DFT results

Task: estimate the DFT (PBEsol) result for V_Sr× in Sr₆Mg₂N (Fm3̄m) (36-atom supercell, elemental reference states).
Answer: formation energy 1.03 eV

Task: estimate the DFT (PBEsol) result for the (100) surface of Pt4Ni4Ga (I4/mmm) (7.8 Å film) (remark: doubtful).
Answer: magnetic moment 0.32 μB/atom